Compound	Case	Functional	Remark	Stable charge state at the VBM of amorphous Al2O3 [e]	Charge state of lowest formation energy at the conduction band minimum of amorphous Al2O3 [e]
defect complex V_O + 2 H near the heterointerface of an amorphous Al2O3 film on amorphous SiO2	d_int = 2.1 Å (in a-Al2O3, from interface #1)	TASK	one site in one model; shallow levels aren't counted; the passivant doesn't stay bonded at the defect	4	0.00